Simulation summary

When L12 TaRh3 is calculated with r2SCAN, the G is 165 GPa and the Young's modulus E is 416 GPa. We ran r2SCAN on FeCd [P6/mmm] and found that its G is 30 GPa and its Young's modulus E is 81 GPa. When Fe5Co4Ge [C2/m] is calculated with r2SCAN, the G is 109 GPa and the Young's modulus E is 274 GPa. We ran r2SCAN on CoAl2 [Fd-3m] and found that its G is 83 GPa and its Young's modulus E is 209 GPa. When Na2Sb4O7 [C2/c] is calculated with r2SCAN, the G is 14 GPa and the Young's modulus E is 35 GPa. When AgIn2Te3I [P1] is calculated with r2SCAN+rVV10, the G is 11 GPa and the Young's modulus E is 29 GPa. When CaLaNi2 [Amm2] is calculated with r2SCAN, the G is 19 GPa and the Young's modulus E is 51 GPa. When MgZr2H6 [P-3m1] is calculated with r2SCAN, the G is 52 GPa and the Young's modulus E is 134 GPa. We ran r2SCAN+rVV10 on Pt5SiSb [P4/mmm] and found that its G is 34 GPa and its Young's modulus E is 97.1 GPa. When CuInSiS4 [I-4] is calculated with r2SCAN, the G is 24 GPa and the Young's modulus E is 61 GPa. When NbMn6Ge6 [P6/mmm] is calculated with r2SCAN, the G is 105 GPa and the Young's modulus E is 256 GPa. We ran r2SCAN on HfMn2Ga5 [I4/mmm] and found that its G is 69 GPa and its Young's modulus E is 168 GPa. When Mn5Fe [Cmmm] is calculated with r2SCAN, the G is 57 GPa and the Young's modulus E is 139 GPa. When La2CoH6 [Fm-3m] is calculated with r2SCAN, the G is 29 GPa and the Young's modulus E is 77 GPa. When CdIn2GeN4 [I-42m] is calculated with r2SCAN, the G is 63 GPa and the Young's modulus E is 166 GPa. When UIn3 [Pm-3m] is calculated with r2SCAN, the G is 44 GPa and the Young's modulus E is 108 GPa.